First-principles data

With rVV10, we obtain for Ag substituting for Mg in MgRuSn4 (I4/mcm) (1 in 4) an electronic DOS in a window of about ±0.4 eV centered on the Fermi energy of 0.245 states/eV per atom. With r2SCAN meta-GGA, we obtain for a neutral Si vacancy (site 5 of 5) in CSi7 (Amm2) (32-atom cell) an electronic DOS in a window of about ±0.4 eV centered on the Fermi energy of 0.161 states/eV per atom. Calculations on lead replacing antimony (Pb_Sb) in cubic Ti3Sb (substituted fraction x = 1/8) with DFT (PBE) yield an electronic DOS in a window of about ±0.4 eV centered on the Fermi energy of 1.506 states/eV per atom. Calculations on Pb substituting for Ca in CaNiH3 (Pm-3m) (1 in 8) with DFT (PBE) yield an electronic DOS in a window of about ±0.4 eV centered on the Fermi energy of 0.178 states/eV per atom. With r2SCAN meta-GGA, we obtain for a neutral B interstitial in ZrSi2 (Cmcm) (30-atom cell) an electronic DOS in a window of about ±0.4 eV centered on the Fermi energy of 0.349 states/eV per atom. With r2SCAN meta-GGA, we obtain for Ga substituting for Ag in CaAg (Cmcm) (1 in 12) an electronic DOS in a window of about ±0.4 eV centered on the Fermi energy of 0.560 states/eV per atom. Calculations on a neutral In vacancy in Ca4In2N (I41/amd) (28-atom cell) with DFT (PBEsol) yield an electronic DOS in a window of about ±0.4 eV centered on the Fermi energy of 0.388 states/eV per atom. With r2SCAN meta-GGA, we obtain for Co substituting for Ni (next to 4 Ni and 8 Zn) in Ni5AuZn6 (Pmmm) (1 in 10) an electronic DOS in a window of about ±0.4 eV centered on the Fermi energy of 0.369 states/eV per atom.